Calculated properties

GGA-PBEsol run on trigonal In6NP4As (#156) finished: atomic volume = 24.1 Å³ per atom